At the r2SCAN+rVV10 level, non-crystalline Sn26Si3.9W2.6O67.5 (remark: a learned potential made the glass; this method failed its lab check; its conductivities tend to be low) shows a κAF at 100 K of 0.396 W/(m K), a κAF at 150 K of 0.528 W/(m K), a κAF at 200 K of 0.617 W/(m K), a κAF at 250 K of 0.679 W/(m K), a κAF at 400 K of 0.777 W/(m K) and a κAF at 500 K of 0.807 W/(m K).
At the r2SCAN+rVV10 level, non-crystalline GeTeSe (atomic ratio Ge:Te:Se = 5:52:43) (remark: a learned potential made the glass; this method failed its lab check; its conductivities tend to be low) shows a κAF at 100 K of 0.125 W/(m K), a κAF at 150 K of 0.129 W/(m K), a κAF at 200 K of 0.130 W/(m K), a κAF at 250 K of 0.131 W/(m K), a κAF at 400 K of 0.132 W/(m K) and a κAF at 500 K of 0.132 W/(m K).
At the r2SCAN+rVV10 level, non-crystalline SiC19 (ρ = 2.289 g/cm³) (remark: a learned potential made the glass; this method failed its lab check; its conductivities tend to be low) shows a κAF at 600 K of 2.41 W/(m K).
According to r2SCAN+rVV10, non-crystalline AsSbTe (atomic ratio As:Sb:Te = 13:17:70) (remark: a learned potential made the glass; this method failed its lab check; its conductivities tend to be low) has a κAF at 600 K of 0.144 W/(m K).
At the r2SCAN+rVV10 level, amorphous Zr90Ti10 oxide (remark: a learned potential made the glass; this method failed its lab check; its conductivities tend to be low) shows a κAF at 600 K of 1.26 W/(m K).
At the r2SCAN+rVV10 level, non-crystalline Sn27.5Mg8.7O63.8 (remark: a learned potential made the glass; this method failed its lab check; its conductivities tend to be low) shows a κAF at 600 K of 0.964 W/(m K).
According to r2SCAN+rVV10, non-crystalline GeAsSe (atomic ratio Ge:As:Se = 35:30:35) (remark: a learned potential made the glass; this method failed its lab check; its conductivities tend to be low) has a κAF at 600 K of 0.188 W/(m K).
At the r2SCAN+rVV10 level, amorphous As30Ge24Te26Se20 (remark: a learned potential made the glass; this method failed its lab check; its conductivities tend to be low) shows a κAF at 600 K of 0.147 W/(m K).
At the r2SCAN+rVV10 level, amorphous Zr61Ta33Nb6 oxide (remark: a learned potential made the glass; this method failed its lab check; its conductivities tend to be low) shows a κAF at 600 K of 1.04 W/(m K).
At the r2SCAN+rVV10 level, non-crystalline GeAsTe (atomic ratio Ge:As:Te = 18:41:41) (remark: a learned potential made the glass; this method failed its lab check; its conductivities tend to be low) shows a κAF at 100 K of 0.123 W/(m K), a κAF at 150 K of 0.129 W/(m K), a κAF at 200 K of 0.131 W/(m K), a κAF at 250 K of 0.132 W/(m K), a κAF at 400 K of 0.134 W/(m K) and a κAF at 500 K of 0.134 W/(m K).
At the r2SCAN+rVV10 level, amorphous Al75Hf10Zr10La5 oxide (remark: a learned potential made the glass; this method failed its lab check; its conductivities tend to be low) shows a κAF at 100 K of 0.434 W/(m K), a κAF at 150 K of 0.671 W/(m K), a κAF at 200 K of 0.856 W/(m K), a κAF at 250 K of 0.994 W/(m K), a κAF at 400 K of 1.23 W/(m K) and a κAF at 500 K of 1.30 W/(m K).
According to r2SCAN+rVV10, non-crystalline Sn17.4Zn11.1Zr8.5O63 (remark: a learned potential made the glass; this method failed its lab check; its conductivities tend to be low) has a κAF at 600 K of 1.02 W/(m K).
At the r2SCAN+rVV10 level, non-crystalline GeTeSe (atomic ratio Ge:Te:Se = 17:15:68) (remark: a learned potential made the glass; this method failed its lab check; its conductivities tend to be low) shows a κAF at 100 K of 0.116 W/(m K), a κAF at 150 K of 0.121 W/(m K), a κAF at 200 K of 0.124 W/(m K), a κAF at 250 K of 0.125 W/(m K), a κAF at 400 K of 0.126 W/(m K) and a κAF at 500 K of 0.127 W/(m K).
At the r2SCAN+rVV10 level, non-crystalline Zr16Bi8W8O68 (remark: a learned potential made the glass; this method failed its lab check; its conductivities tend to be low) shows a κAF at 100 K of 0.331 W/(m K), a κAF at 150 K of 0.451 W/(m K), a κAF at 200 K of 0.540 W/(m K), a κAF at 250 K of 0.604 W/(m K), a κAF at 400 K of 0.711 W/(m K) and a κAF at 500 K of 0.745 W/(m K).
According to r2SCAN+rVV10, non-crystalline Hf26Sc11.7O48N14.3 (remark: a learned potential made the glass; this method failed its lab check; its conductivities tend to be low) has a κAF at 100 K of 0.401 W/(m K), a κAF at 150 K of 0.561 W/(m K), a κAF at 200 K of 0.684 W/(m K), a κAF at 250 K of 0.772 W/(m K), a κAF at 400 K of 0.915 W/(m K) and a κAF at 500 K of 0.959 W/(m K).
At the r2SCAN+rVV10 level, non-crystalline SiC:H (26 at.% Si, 56 at.% C and 18 at.% H, ρ = 2.434 g/cm³) (remark: a learned potential made the glass; this method failed its lab check; its conductivities tend to be low) shows a κAF at 100 K of 0.404 W/(m K), a κAF at 150 K of 0.632 W/(m K), a κAF at 200 K of 0.798 W/(m K), a κAF at 250 K of 0.917 W/(m K), a κAF at 400 K of 1.11 W/(m K) and a κAF at 500 K of 1.17 W/(m K).